Computed values

We ran DD-PBE0 on interstitial H in amorphous InGaZnO4 (cooled at 3 K/ps) (168-atom sample no. 3) (remark: a learned potential made the glass; the activation energy is too high, to judge by measurements) and found that its long-range migration enthalpy E$_{m}$ from the ground-state site, q = +1 is 1.14 eV.